First-principles data

r²SCAN+rVV10 predicts that CsRbPb2I6 (Fm-3m) has a D_calc of 4.70 g/cm³, an energy above the lowest-energy combination of other phases of 79 meV/atom and a cohesive energy of the solid of 2.75 eV atom⁻¹.